Computed values

## Li2HfO3 (C2/c)
DFT (r2SCAN) results
volume: 9.9 Å³ per atom

## YCuTe2 (P3m1, #156)
DFT (r2SCAN) results
volume: 28.2 Å³ per atom